Calculated properties

- (110)-oriented chalcopyrite magnesium silicon nitride surface, 6.5 Å thick film: DFT-LDA (remark: doubtful: it includes the strain energy of another functional's geometry) surface energy 2.4 J/m²
- NbP (I41md), (110) surface, 10.5 Å film: PET-MAD-S 1.6 (machine-learned potential) surface energy 2.2 J/m²
- (11-20)-oriented O3-NaScO<sub>2</sub> surface (R-3m, no. 166), 6.3 Å thick film: PET-OMat-S (machine-learned potential) surface energy 1.3 J/m²
- (100)-oriented CeRh<sub>2</sub>P<sub>2</sub> surface (P4/nmm, no. 129), 8.2 Å thick film: MACE-MPA-0 (machine-learned potential) surface energy 1.0 J/m²
- (110)-oriented pyrite-type cobalt ditelluride surface, 6.7 Å thick film: PET-OMAD-S (machine-learned potential) surface energy 0.8 J/m²
- (100)-oriented PtPdSi surface (I-4m2, no. 119), 6.0 Å thick film: r2SCAN meta-GGA surface energy 1.3 J/m²
- (100)-oriented Ga<sub>5</sub>NP<sub>3</sub>As surface (Imm2, no. 44), 7.5 Å thick film: optB88-vdW (remark: doubtful: it includes the strain energy of another functional's geometry) surface energy 0.8 J/m²
- (001)-oriented B31 nickel monosilicide surface, 11.0 Å thick film: DFT (PBE) (remark: doubtful: it includes the strain energy of another functional's geometry) surface energy 1.9 J/m²
- (11-20)-oriented zinc silicon phosphide surface (P3m1, no. 156), 5.6 Å thick film: PBE+D3(BJ) (remark: doubtful: it includes the strain energy of another functional's geometry) surface energy 0.9 J/m²
- (110)-oriented MnCoAlSi surface (F-43m, no. 216), 5.9 Å thick film: DFT (PBEsol) (remark: doubtful) surface energy 2.4 J/m²
- (100)-oriented ordered Zr<sub>0.5</sub>Ti<sub>0.5</sub>Si surface (Pmn2<sub>1</sub>, no. 31), 7.4 Å thick film: DFT (PBE) (remark: doubtful: it includes the strain energy of another functional's geometry) surface energy 1.9 J/m²
- (010)-oriented cobalt arsenide surface (Pnma, no. 62), 3.5 Å thick film: MACE-MPA-0 (machine-learned potential) surface energy 0.8 J/m²
- (001)-oriented orthorhombic barium chloride surface (Pnma, no. 62), 14.0 Å thick film: DFT (PBEsol) surface energy 0.3 J/m²
- (110)-oriented chalcopyrite cadmium germanium phosphide surface (I-42d, no. 122), 4.0 Å thick film: PET-OMat-S (machine-learned potential) surface energy 0.5 J/m²
- (010)-oriented IrPtSi<sub>2</sub> surface (Pmc2<sub>1</sub>, no. 26), 6.0 Å thick film: DFT (PBEsol) surface energy 2.2 J/m²
- rock-salt NbC (Fm-3m), (001) surface, 11.1 Å film: optB88-vdW (remark: doubtful: it includes the strain energy of another functional's geometry) surface energy 1.7 J/m² [expt.: NbC (Fm-3m): mean surface energy = 2.35 J/m²]
- Zr3CN2 (Immm), (001) surface, 19.5 Å film: DFT (PBE) (remark: doubtful: it includes the strain energy of another functional's geometry) surface energy 2.4 J/m²
- (010)-oriented W<sub>3</sub>GeSi<sub>5</sub> surface (Fmm2, no. 42), 6.9 Å thick film: r2SCAN meta-GGA (remark: doubtful: it includes the strain energy of another functional's geometry) surface energy 2.5 J/m²
- (11-20)-oriented Ga<sub>2</sub>AlPAs<sub>2</sub> surface (P3m1, no. 156), 6.0 Å thick film: DFT (PBE) surface energy 0.7 J/m²
- (11-20)-oriented GaAl<sub>4</sub>P<sub>4</sub>As surface (R3m, no. 160), 3.9 Å thick film: r2SCAN meta-GGA surface energy 0.8 J/m²
- (10-10)-oriented TaMoN<sub>2</sub> surface (P-3m1, no. 164), 7.5 Å thick film: DFT (PBE) (remark: doubtful: it includes the strain energy of another functional's geometry) surface energy 2.1 J/m²
- (010)-oriented NbWMo surface (Fmm2, no. 42), 9.1 Å thick film: DFT (PBEsol) (remark: doubtful: it includes the strain energy of another functional's geometry) surface energy 3.1 J/m²
- (11-20)-oriented InAl<sub>2</sub>N<sub>3</sub> surface (P3m1, no. 156), 6.5 Å thick film: DFT (PBE) surface energy 1.5 J/m²
- Cs2GeI6 (Fm-3m), (111) surface, 6.5 Å film: r2SCAN meta-GGA (remark: doubtful: it includes the strain energy of another functional's geometry) surface energy 0.1 J/m²